According to r²SCAN, PbCdZnF6 (P-31c, No. 163) has an electron band mass of 0.64 m_0.